Calculated properties

[r²SCAN] GdPtSi [Pnma]: volume = 19.0 Å³ per atom
[G₀W₀@r2SCAN] MgInGaTe4 [I-4], start: r²SCAN: least direct gap by G0W0 from r2SCAN = 2.64 eV, excess of the least direct gap over the band gap by G0W0 from r2SCAN = 0.00 eV
[r²SCAN] BaY2F8 (BYF) [C2/m]: electronic permittivity by r2SCAN = 2.44
[derived from the filling of voids (a learned potential's choice of filling)] SrNb2O6 (strontium metaniobate) [Amm2], element: Li: capacity on filling it with Li = 71 mAh/g